Calculated properties

H interstitial near the 4H-SiC(11-20)/nitrided SiO2 interface, 6.8 Å into the 4H-SiC from interface 2, bonded to 1 C at charge +1, bonded to 4 Si at charge -1 by DFT (r2SCAN) (remark: one site in one model; a metastable level in HSE06; its depth differs with its charge; the same calculation in HSE06 missed its lab check) → transition level above valence band of 4H-SiC (0/-1) 0.84 eV
a single Zr adatom at an A step (with a square microfacet) of Ir(111) by transition-state theory on r²SCAN+rVV10 (remark: this method missed its lab check on barriers) → rate per path of hopping along the step's foot (25 °C) 290 s⁻¹, rate per path of hopping along the step's foot (100 °C) 31000 s⁻¹, rate per path of hopping along the step's foot (250 °C) 6.1e+06 s⁻¹, rate per path of hopping along the step's foot (400 °C) 1.2e+08 s⁻¹
clean InP(110) surface, etch step *PH + HCl(g) → Cl (on 1 In) + *PH-H (HCl splitting its H-Cl bond; once the site has reacted with 1 HCl), 1.47 nm² cell by transition-state theory on RPBE//r²SCAN+rVV10 (remark: not checked against measurements; a barrierless path may exist) → log10 of the rate of crossing the barrier in s⁻¹ (from the gas at 1 Torr, per free site, 250 °C) -1.0, log10 of the rate of crossing the barrier in s⁻¹ (from the gas at 1 Torr, per free site, 600 °C) 0.7, log10 of the rate constant of crossing the barrier in s⁻¹ (from the adsorbed state, 25 °C) 0.5, log10 of the rate constant of crossing the barrier in s⁻¹ (from the adsorbed state, 250 °C) 6.0, log10 of the rate constant of crossing the barrier in s⁻¹ (from the adsorbed state, 600 °C) 8.9
acetylacetone (enol) adsorbed on Pt(111), with a quarter layer of O in fcc hollows (2×2), coverage 0.94 per nm², intact by r²SCAN+rVV10 (remark: not checked against measurements; a bond of the surface opens) → adsorption energy (negative if bound) -1.57 eV
diamond cubic Si [Fd-3m], Au on Si's site next to interstitial Li, charge -1, Cs but nearly C3v symmetry, atom: the defect's Li, with 1 Au and 9 Si as neighbours by HSE06 at r²SCAN's lattice → single-atom (Einstein) wavenumber (stiffest axis, with all other atoms held, 64-site cell, one k-point) 458 cm-1
Ru [P63/mmc], F-H pair (F off-centre on a vacant Ru site and interstitial H), 96-site supercell, 3.98 Å apart, sharing 1 host neighbour, F beside 3 Ru, H beside 6 Ru by DFT (r2SCAN) → change in the relaxation volume on pairing -0.3 Å³, largest displacement of a host atom 0.05 Å, Bader charge of F -0.68 e, shortest F-Ru distance 2.14 Å, displacement of F off the lattice site 0.68 Å, Bader charge of H -0.20 e
a-SiO2 (1 OH : 6 Si) with a single Rh interstitial, mean over cells' lowest sites by r²SCAN+rVV10 on r²SCAN geometries (remark: not checked against measurements; the glass is a bond-switching model; inside a band) → transition level above valence band (+3/+2) -1.12 eV
Nb in place of one Ir atom 0.8 Å below the Si-terminated IrSi(011) surface, axes b < a < c by rev-vdW-DF2 (remark: this method missed its lab check on pure metals) → substitution energy (Nb taken from solid Nb, Ir returned to solid Ir) 0.84 eV, segregation energy (from the like site 3.5 Å deep, negative if this site is favored) 0.17 eV
interstitially incorporated Rh in amorphous Y2Si2O7, charge 0, mean over cells' lowest sites by DD-PBE0 on r²SCAN geometries (remark: not checked against measurements; a learned potential made the glass) → solution energy (against a free Rh atom) -1.43 eV
gas-phase reaction W(CO)5(NH3) → W(CO)5 + NH3 by ωB97M-V//PBE0-D3(BJ) (remark: this method missed its lab check) → Gibbs energy of reaction at 700 K and 1 bar 38 kJ/mol
HCl + Hf(OH)(OSiH3)3 reaction yielding SiH3(OH) + HfCl(OH)(OSiH3)2 in water, undissociated molecules at 1 mol/L in pure water, no explicit solvent by ωB97M-V/SMD//B3LYP-D4 (remark: checked against only a few measurements) → Gibbs energy of reaction at 25 °C -19.6 kJ/mol, electronic energy of reaction -23.9 kJ/mol
free-standing (-111) slab of monoclinic (P21/c) ZrO2 with 6 cation layers, bare, doped with 2 Ga for Zr and 1 O vacancy per 44 Å² cell, dopants in the outermost cation layer by one-shot HSE06 on r²SCAN+rVV10 orbitals and geometries (remark: the same calculation in r2SCAN+rVV10 missed its lab check) → segregation energy from the film's middle (negative if favorable) -0.704 eV per Ga
silicon oxidation by aqueous H2O2 in the cluster approximation (Si-Si bond of Si(SiH3)F2-SiH3), 6 further explicit waters, etchant at 1 mol/L, multistep oxidation by LC-ωPBE-D3(BJ)/SMD//B3LYP-D4 (remark: this method missed its lab check; in ωB97M-V/SMD it lies below a neighboring minimum, so is no barrier from that side) → Gibbs energy of the first transition state relative to the separated reactants (Si-O forms and H transfer, 25 °C) 28.2 kJ/mol
reaction Cu(P(CH3)3)(acac)* → Cu(CH3C(O)CHC(CH2)O)(P(CH3)3)* + H* on Al-terminated θ-CuAl2(001) precovered with 1.6 acac per nm², 1.83 nm² cell, acac: acetylacetonate by harmonic transition-state theory on rev-vdW-DF2 (remark: this method missed its lab check on clean surfaces' barriers; the surface itself rearranges; any barrier to entering the layer is left out; may be too fast, as any rise to the separated fragments isn't counted) → log10 of the reaction probability per collision from the gas (300 °C, if the layer doesn't block it) 0.0
amorphous InGaO_x (In/Ga = 2/1), In atom (bonded to 6 O; to 5 O without the defect; 3.30 Å from the defect) at an O vacancy holding one H (charge +1; as H on metal; the missing O was bonded to 4 In; nearest metals In at 2.0 Å, In at 2.3 Å, In at 2.4 Å, In at 2.5 Å and In at 3.3 Å) by DFT (r2SCAN) (remark: not checked against measurements; a learned potential made the glass; includes a lasting rearrangement of the glass; without the cell's charged background, about 0.2 eV higher per unit of positive charge; with the core hole its sign may differ) → initial-state In 1s binding-energy shift (relative to its element's mean in the defect-free film) -0.07 eV, initial-state In 1s binding-energy shift (relative to the same atom without the defect) -0.36 eV
O interstitial in amorphous InGaZnO4, at a site where it rests at charge 0 as a peroxide ion, with O bonded to Ga at 1.87 Å, Zn at 2.24 Å, and O bonded to Zn at 2.02 Å, Zn at 2.17 Å, In at 2.31 Å, Fermi level at the conduction band minimum, against ½O2 by hybrid DFT (HSE06) (remark: a learned potential made the glass; not checked against measurements, and a related check on crystals missed; one site in one model; includes a lasting rearrangement of the glass) → formation energy (charge 0) 1.06 eV